r²SCAN+rVV10 run on rhombohedral Sr2NiGe (#160) finished: elastic constant (C11) = 64.3 GPa, elastic constant (C12) = 25.6 GPa, elastic constant (C13) = 8.4 GPa, elastic constant (C33) = 39.2 GPa, elastic constant (C44) = 3.8 GPa, elastic constant (C14) = 1.7 GPa
r²SCAN run on fcc palladium hydride finished: absorption of a small sphere in water (400 to 700 nm) = 30 μm²/μm³, absorption of a small sphere in water (700 to 1350 nm) = 7.1 μm²/μm³
r²SCAN+rVV10 run on La3BiSe6 (Cmc21) finished: energy above hull = 58 meV/atom, cohesive energy = 4.96 eV/atom, density = 5.98 g/cm³, formation energy with spin-orbit coupling = -1.795 eV/atom
r²SCAN run on orthorhombic V12CuAl3 (#47) finished: net magnetic moment = 0.00 μB per atom